Crystal & Space group & Method & Formation energy [eV per atom] & measured \\
\hline
α-Ta2C & P-3m1 & r²SCAN & -0.7 & formation enthalpy -197.6 kJ/mol (α, hexagonal, 298 K) \\
Ca$_2$TaZrO$_6$ & No. 146 & MACE-MPA-0 (machine-learned potential) & -3.2 & - \\
Mg2Cd2ZnTe5 & R3m & PBEsol & -0.4 & - \\
zinc metasilicate & No. 63 & SevenNet-l3i5 (machine-learned potential) & -1.9 & ZnSiO3 (phase not stated): formation enthalpy -1262 kJ/mol \\